Simulation summary

LDA+U+SOC gives KRbU2O6 (space group Fm-3m, no. 225) a net magnetization of 0.12 μB per atom. vdW-DF2 gives a (11-20) slab of PtFeO2 (about 8 Å thick (on the ordered crystal's own axes), with Cr for the outermost Fe) a net magnetization of 0.37 μB per atom. HSE12s predicts that the (110) face of Co2GaGe (space group Fm-3m, no. 225) (4.0 Å film) (remark: doubtful) has a net magnetization of 0.90 μB per atom. hybrid DFT (HSE06) gives the (100) face of CaFeO2Cl (space group C2/m, no. 12) (14.1 Å film) (remark: not the ground state) a net magnetization of 0.87 μB per atom. hybrid DFT (HSE06) predicts that the (001) surface of YTiF6 (space group Fm-3m) (8.2 Å film) has a net magnetization of 0.12 μB per atom. DFT (PBEsol) predicts that Mn2CoPd8 (space group C2/m, no. 12) (remark: doubtful) has a net magnetization of 1.05 μB per atom. HSE12s predicts that the (110) face of Fe5Pt2PdNi2 (space group Pmmm, no. 47) (8.5 Å film) (remark: doubtful: the cells may be in different spin or electronic states, so their differences needn't come from the stated change) has a net magnetization of 1.94 μB per atom. DFT (LDA) predicts that the (111) face of CmPd3 (space group Pm-3m, no. 221) (9.4 Å film) (remark: not the ground state) has a net magnetization of 1.75 μB per atom. MGGAC gives the (101) surface of CaCoSb2 (space group P4/nmm) (7.8 Å film) a net magnetization of 0.56 μB per atom. DFT (PBEsol) gives the (11-20) face of ZnMoF6 (space group R-3, no. 148) (10.4 Å film) a net magnetization of 0.25 μB per atom. DFT (r2SCAN) gives the (11-20) surface of CoNiCu2 (space group R-3m) (3.7 Å film) a net magnetization of 0.63 μB per atom. DFT (PBEsol) predicts that the (10-10) surface of Cu2FeAlO4 (space group P-3m1) (7.3 Å film) (remark: doubtful: the run may have ended in a false, metastable or unconverged electronic or spin state) has a net magnetization of 0.29 μB per atom. DFT (r2SCAN) gives the (110) face of Sc5MnCu4 (space group P4/mmm, no. 123) (4.5 Å film) (remark: doubtful) a net magnetization of 0.29 μB per atom. hybrid DFT (HSE06) gives namansilite (NaMnSi2O6) a net magnetization of 0.40 μB per atom. HSE12s gives Pt4Ni3Ga (space group I4/mmm, no. 139) a net magnetization of 0.63 μB per atom. HSEsol gives the (110) surface of Ag2PdCoF6 (space group P-1) (6.4 Å film) a net magnetization of 0.30 μB per atom. DFT (r2SCAN) gives the (110) surface of HfFe2Ge (space group Fm-3m) (12.5 Å film) (remark: doubtful: the run may have ended in a false, metastable or unconverged electronic or spin state) a net magnetization of 0.99 μB per atom. hybrid DFT (HSE06) predicts that the (010) face of SrFeO2Cl (space group C2/m, no. 12) (7.8 Å film) (remark: not the ground state) has a net magnetization of 1.00 μB per atom. DFT (PBEsol) predicts that the (10-10) face of Mn5Co (space group P-62m, no. 189) (7.4 Å film) (remark: doubtful) has a net magnetization of 0.88 μB per atom. DFT (PBEsol) gives the (110) face of FeRhPd (space group P4/nmm, no. 129) (5.7 Å film) a net magnetization of 1.23 μB per atom. hybrid DFT (HSE06) predicts that the (110) surface of MnFe2Ni (space group P4mm) (3.4 Å film) has a net magnetization of 2.81 μB per atom. r2SCAN+rVV10 predicts that tetragonal MnRh2Sb has a net magnetization of 1.12 μB per atom. HSE12s gives the (001) face of Nb4CrN5 (space group I4/m, no. 87) (4.3 Å film) a net magnetization of 0.31 μB per atom. DFT (r2SCAN) gives the (110) face of CrIr2Zn (space group P4/mmm, no. 123) (5.8 Å film) a net magnetization of 0.61 μB per atom.